Computed values

Ba₃NiO₄ in I4/mmm by PBEsol -> mean atomic volume 16.8 A^3/atom
Ta₃W₆Ti₂Nb in Immm by PET-OMat-S (machine-learned potential) -> GH 52.95 GPa, Young's modulus E in the Hill approximation 146.9 GPa, Poisson's ratio (Voigt–Reuss–Hill average) 0.387, polycrystalline longitudinal sound velocity 4.356 km s⁻¹, vt (polycrystal) 1.871 km s⁻¹, Debye temperature from elastic constants 245.8 K
MgZn₄S₃Te₂ in Imm2, +2% [100] uniaxial strain by r²SCAN (remark: without LO-TO splitting) -> highest phonon wavenumber at q = 0 (without LO–TO splitting) 350 1/cm
Lu₂In₂GaN₅ in R3̄m by MACE-MPA-0 (machine-learned potential) -> minimum optical phonon frequency ω_min at the Γ point (imaginary modes negative) 53.46 1/cm
MgTiCuZn in F4̄3m, at a pressure of 15 GPa by LDA -> mean atomic volume 12.9 A^3/atom
Ga₅PAsSb₃ in Imm2 by PBEsol -> Debye temperature from elastic constants 287.9 K
Sr₂Li₂AsPO₈ in Amm2 by AM05 (remark: doubtful: it includes the strain energy of another functional's geometry) -> formation enthalpy -2.30 eV/atom
Ca₃FeCu₂O₆ in C2/m by AM05 -> mean atomic volume 11.7 A^3/atom